Compound  Case  Functional  Remark  Result
AlP (F-43m) with Mg on 1.56% of the Al sites (3.8×10²⁰ cm⁻³)  periodic array of neutral dopants, at the undoped r2SCAN lattice, no spin-orbit coupling  TASK on r2SCAN geometries  not checked against measurements  dopant-induced energy shift of the lowest-lying state split from the valence-band edge -0.227 eV; spectral weight carried by the lowest component of the split valence band maximum 15 %; energy of the second-lowest VBM-derived level in the doped crystal relative to the undoped VBM 0.069 eV; spectral weight of the second-lowest VBM-derived level 84 %
Ge (Fd-3m) with Zn on 3.12% of the Ge sites (1.4×10²¹ cm⁻³)  periodic array of neutral dopants, at the undoped r2SCAN lattice, no spin-orbit coupling, conduction band edge taken at L  HSE06 on r2SCAN geometries  not checked against measurements  dopant-induced energy shift of the lowest-lying state split from the valence-band edge -0.992 eV; spectral weight carried by the lowest component of the split valence band maximum 9 %; energy of the second-lowest VBM-derived level in the doped crystal relative to the undoped VBM 0.355 eV; spectral weight of the second-lowest VBM-derived level 89 %
InGaZnO4 (R3m) with I on 2.78% of the O sites (1.4×10²¹ cm⁻³)  crystal with Ga and Zn in separate layers, periodic array of neutral dopants, site beside 1 Ga and 3 Zn, at the undoped r2SCAN lattice, no spin-orbit coupling  TASK on r2SCAN geometries  not checked against measurements  dopant-induced energy shift of the lowest-lying state split from the valence-band edge -0.361 eV; spectral weight carried by the lowest component of the split valence band maximum 26 %; energy of the second-lowest VBM-derived level in the doped crystal relative to the undoped VBM -0.028 eV; spectral weight of the second-lowest VBM-derived level 51 %
heavily zinc-doped BAs (F-43m, 1.1×10²¹ dopant atoms/cm³ on 3.12% of the boron sites)  neutral dopants arranged periodically, fixed undoped r2SCAN cell, without spin-orbit interaction  HSE06 on r2SCAN geometries  not checked against measurements  dopant-induced energy shift of the lowest-lying state split from the valence-band edge -1.057 eV; spectral weight carried by the lowest component of the split valence band maximum 12 %; energy of the second-lowest VBM-derived level in the doped crystal relative to the undoped VBM 0.270 eV; spectral weight of the second-lowest VBM-derived level 85 %
SiGe (space group F-43m) doped with V to 1.5×10²¹ cm⁻³ (6.25% substitution of Ge)  neutral dopants arranged periodically in an ordered alloy, fixed undoped r2SCAN cell, without spin-orbit interaction  r²SCAN  not checked against measurements  shift of the lowest majority-spin VBM-derived level upon doping -0.284 eV; spectral weight of the lowest component of the split valence band maximum in the majority-spin channel 75 %; energy of the second-lowest majority-spin VBM-derived level relative to the undoped VBM 1.235 eV; spectral weight of the second-lowest-energy component of the split valence band maximum in the majority-spin channel 9 %; doping-induced shift of the third-lowest level of the split top of the valence band, majority-spin 1.825 eV; spectral weight of the third-lowest VBM-derived level (majority spin) 13 %
2H-MoSe$_2$ (P63/mmc) with a substitutional P_Se density of 5.0×10²⁰ cm⁻³ (1.56% of the Se sublattice)  layered bulk, periodic dopants (q = 0), undoped r2SCAN+rVV10 cell, w/o SOC  TASK on r2SCAN+rVV10 geometries  not checked against measurements  energy shift on doping of the lowest component of the split valence band maximum in the minority-spin channel -0.518 eV; minority-spin spectral weight carried by the lowest level arising from the splitting of the valence band maximum (VBM) 10 %; energy shift on doping of the second-lowest component of the split valence band maximum in the minority-spin channel 0.099 eV; spectral weight of the second-lowest VBM-derived level (minority spin) 90 %
heavily doped Ge (Fd-3m) with Mg substituting for 1.56% of the host atoms (6.8×10²⁰ cm⁻³)  regularly spaced neutral dopants, constrained to the pristine r2SCAN cell, no SO coupling, CBM assigned to the L point  HSE06 on r2SCAN geometries  not checked against measurements  dopant-induced energy shift of the lowest-lying state split from the valence-band edge -0.687 eV; spectral weight carried by the lowest component of the split valence band maximum 14 %; energy of the second-lowest VBM-derived level in the doped crystal relative to the undoped VBM 0.256 eV; spectral weight of the second-lowest VBM-derived level 84 %
3C-SiC:Be (F-43m, [Be] = 3.0×10²¹ cm⁻³, 6.25% of Si sites)  neutral dopants in a periodic supercell, lattice constants fixed at the undoped r2SCAN values, -43m site symmetry, without SOC  HSE06 on r2SCAN geometries  not checked against measurements; another form is close in energy, and other methods may prefer it; its carriers are neither clearly free nor bound; the valence band edge is ill-defined  energy shift on doping of the lowest component of the split valence band maximum in the minority-spin channel -0.474 eV; minority-spin spectral weight carried by the lowest level arising from the splitting of the valence band maximum (VBM) 30 %; energy shift on doping of the second-lowest component of the split valence band maximum in the minority-spin channel 0.828 eV; spectral weight of the second-lowest VBM-derived level (minority spin) 69 %